Simulation summary

Task: estimate the PBEsol result for RuRh8 (No. 139) (biaxial ε_∥ = +1%, (001) plane).
Answer: V/N 13.6 Å3/atom

Task: estimate the LDA result for C3H5As3O8 (No. 36).
Answer: V/N 10.7 Å3/atom

Task: estimate the PBEsol result for ScCu4As2 (No. 136).
Answer: V/N 14.2 Å3/atom

Q: What does PBEsol give for Ba2PbBr3I3 (No. 189)?
A: The V/N is 33.9 Å3/atom.